Simulation summary

Calculations on L12 ZrIr₃ [#221] with MACE-MPA-0 (machine-learned potential) yield a ΔEf of -0.72 eV/atom.

Calculations on VIr₂ [#12] with DFT (r2SCAN) yield a calculated energy gap of 0.00 eV.